First-principles data

- As8Mn7Ni8Ta (space group F-43m): r²SCAN total magnetic moment per atom 1.2 μB/atom
- AlFeGaO6Rh (space group R3): r2SCAN+U total magnetic moment per atom 0.5 μB/atom
- BHMg2O4 (space group Pnma), (011) facet: r2SCAN+rVV10 surface energy 1.1 J/m^2
- LiRh2Al (space group Fm-3m), (331) surface: r²SCAN electron work function 4.1 eV
- Ga2HgS2 (space group Pnnm): r2SCAN+rVV10 total magnetic moment per atom 0.0 μB/atom
- LaO5ScSr2 (space group P4/mmm): r²SCAN computed energy band gap 3.2 eV
- KFeO2 (space group P31c): r²SCAN total magnetic moment per atom 0.0 μB/atom
- Ru2WO6 (space group P42/mnm): r2SCAN+U total magnetic moment per atom 0.0 μB/atom